{"compound": "Nb1 Ta1", "space_group": "No. 129", "system": "ordered P4/nmm structure with 50% unlike-atom pairs", "method": "PET-OMat-S (machine-learned potential)", "energy measured from that of the P4/nmm ordering with an unlike-pair fraction of 25% [meV per atom]": -0.176}